crystal	space group	method	remark	formation energy [eV per atom]	expt.
BeLi₂Cl₄ (beryllium lithium chloride)	I4̄2m, #121	TM	-	-1.7	BeLi2Cl4 (phase not stated): formation enthalpy -1.9544 eV/atom (298 K)
ZrPt₂S₄Se₂	Cm, #8	rev-vdW-DF2	-	-0.8	-
CaRuZn2	P4/mmm	DFT-PBEsol	-	-0.1	-
MgPbSSe	P6̄m2, #187	r2SCAN+rVV10	-	-1.1	-
TaNbTi₂C₂ (tantalum niobium titanium carbide)	P3m1, #156	r2SCAN-L	doubtful: it includes the strain energy of another functional's geometry	-0.7	-
Zr2GaP	R-3m	OFR2	-	-1.0	-
BaSrMg₃O₅ (barium strontium magnesium oxide)	Imm2, #44	DFT-r2SCAN	-	-2.8	-
Sn₂PtS₃Te₃	P3m1, #156	DFT-HSE06	doubtful: it includes the strain energy of another functional's geometry	-0.2	-
intermetallic TaIrPtNi	I4̄m2, #119	DFT-r2SCAN	-	-0.6	-
Na₂InGaS₄ (sodium indium gallium sulfide)	I4̄, #82	SCAN	doubtful: it includes the strain energy of another functional's geometry	-1.1	-
Rb3AuCl2	Immm	vdW-DF2	-	-1.8	-
La₂Co₃Ge (lanthanum cobalt germanide)	R3̄m, #166	RPA@r2SCAN	-	-0.1	-